DFT results

crystal & symmetry & case & method & remark & result \\
\hline
Sb$_{2}$Te$_{5}$ & - & Sb$_\text{Te}^{0}$ (4-fold site) in a sheet, 35-atom simulation cell & DFT-HSE06 & - & calculated widest gap near the Fermi level 0.894 eV; largest spin moment on one atom 0.112 μB \\
CaZn$_{2}$Si$_{2}$ & #139 & (1 0 0) face, d$_{slab}$ = 6.3 Å & DFT (LDA) & - & work function 4.23 eV \\
CaHI & - & 2D form & DFT-HSE06 & - & lattice constant a 4.013 Å; height between the outermost atoms 5.640 Å \\
In$_{3}$N$_{2}$P & #146 & N$_\text{P}^{0}$ (site 2 of 2), 24-atom supercell, elemental reference states & rev-vdW-DF2 & doubtful: it includes the strain energy of another functional's geometry & defect formation energy -0.25 eV \\